Calculated properties

rev-vdW-DF2 gives the reaction Al(iPr-amd)(C2H5)* → Al(C2H5)* + iPr-amd* on Al/Cu-terminated θ-CuAl2(101) (iPr-amd: N,N'-diisopropylacetamidinate) (remark: a much lower path may exist; DFT didn't follow the whole path) a stretched Al-N bond length in the TS geometry (bond breaking) of 2.62 Å, an abs(ν_imag) at the TS, rigid slab of 105 cm-1, a net charge on the adsorbate at the saddle point (Bader partitioning) of -0.22 e and an E_ZPE(TS) − E_ZPE(IS) of -0.01 eV.